Simulation summary

Formula, Space group, Case, Theory, Calculated band gap Eg [eV]
Al2 As1 Sb1, P3m1, biaxially strained by +1% in the (0001) plane, HSE06, 0.9